Calculated properties

* the aqueous cleavage of the Si-O bond of Si(OSiH3)2(OH)-OH (a cluster model of SiO2) by F⁻, 3 further explicit waters, etchant at 1 mol/L, associative path: LC-ωPBE-D3(BJ)/SMD//B3LYP-D4 (remark: this method missed its lab check) Gibbs energy barrier at 25 °C (largest rise from the reactants or any minimum reached first) 97.8 kJ/mol, log10 of the Eyring rate per bond in s⁻¹ (25 °C, 1 mol/L of etchant) -4.3
* hydrolytic B-O cleavage of B(OH)₂-OSi(OH)₃ (a cluster representing borosilicate glass) by aqueous acid (H₃O⁺), no further explicit waters, etchant at 1 mol/L, associative path: LC-ωPBE-D3(BJ)/SMD//B3LYP-D4 (remark: this method missed its lab check; with so few waters the separated reactants lie too high, so the etchant seems too reactive) Gibbs energy barrier at 25 °C (largest rise from the reactants or any minimum reached first) 81.1 kJ/mol, log10 of the Eyring rate per bond in s⁻¹ (25 °C, 1 mol/L of etchant) -1.4
* the aqueous cleavage of the Ge-Si bond of Ge(SiH3)(OH)2-SiH3 (a cluster model of SiGe) by HO2⁻ (keeping its O-O bond), 3 further explicit waters, etchant at 1 mol/L, associative path: ωB97M-V/C-PCM//B3LYP-D4 (remark: this method missed its lab check; ωB97M-V's barriers for Ge and SiGe are far above those from measured etch rates) Gibbs energy barrier at 25 °C (largest rise from the reactants or any minimum reached first) 84.1 kJ/mol, log10 of the Eyring rate per bond in s⁻¹ (25 °C, 1 mol/L of etchant) -1.9
* the aqueous cleavage of the Ga-Sb bond of GaCl2(H2O)-SbH2 (a cluster model of GaSb) by water, 3 further explicit waters, in pure water, hydrolysis: ωB97M-V/C-PCM//B3LYP-D4 (remark: this method missed its lab check; the metal has fewer neighbors than in many solids, so may react far more easily than its film; the metal may hold too few waters; ωB97M-V's barriers on metals are below measured ones) Gibbs energy barrier at 25 °C (largest rise from the reactants or any minimum reached first) 108.6 kJ/mol, log10 of the Eyring rate per bond in s⁻¹ (25 °C, in pure water) -6.2